{"compound": "a single Cr adatom at an A step (with a square microfacet) of Pd(111)", "method": "transition-state theory on RPBE with PBEsol's prefactor", "remark": "the same calculation in r2SCAN+rVV10 missed its lab check on barriers; the slab's magnetism may be an artefact; the prefactor is assumed, and may be tenfold off; only a scale, as the barrier is under 3 kT", "per-path rate constant for interlayer exchange down the step at 400 °C [s⁻¹]": 1.4e+11}
{"compound": "one Cu adatom at the A step of Re(0001), the step with a square microfacet", "method": "transition-state theory on RPBE with r²SCAN+rVV10's prefactor", "remark": "the same calculation in r2SCAN+rVV10 missed its lab check on barriers; the prefactor is assumed, and may be tenfold off", "per-path rate constant for interlayer exchange down the step at 25 °C [s⁻¹]": 0.0018, "per-path rate constant for interlayer exchange down the step at 100 °C [s⁻¹]": 2.0, "per-path rate constant for interlayer exchange down the step at 250 °C [s⁻¹]": 5700, "per-path rate constant for interlayer exchange down the step at 400 °C [s⁻¹]": 470000}
{"compound": "single Mn adatom at a close-packed step of Rh(100)", "method": "transition-state theory on r²SCAN+rVV10 with PBEsol's prefactor", "remark": "this method missed its lab check on barriers; the program warned about an electronic state; the slab's magnetism may be an artefact; the prefactor is assumed, and may be tenfold off", "per-path rate constant for interlayer exchange down the step at 25 °C [s⁻¹]": 4.1e-09, "per-path rate constant for interlayer exchange down the step at 100 °C [s⁻¹]": 6.5e-05, "per-path rate constant for interlayer exchange down the step at 250 °C [s⁻¹]": 4.1, "per-path rate constant for interlayer exchange down the step at 400 °C [s⁻¹]": 1900}
{"compound": "single Cu adatom at a close-packed step of Nb(110)", "method": "transition-state theory on RPBE with PBEsol's prefactor", "remark": "the same calculation in r2SCAN+rVV10 missed its lab check on barriers; the slab's magnetism may be an artefact; the prefactor is assumed, and may be tenfold off", "per-path rate constant for interlayer exchange down the step at 25 °C [s⁻¹]": 0.0034, "per-path rate constant for interlayer exchange down the step at 100 °C [s⁻¹]": 2.9, "per-path rate constant for interlayer exchange down the step at 250 °C [s⁻¹]": 6300, "per-path rate constant for interlayer exchange down the step at 400 °C [s⁻¹]": 450000}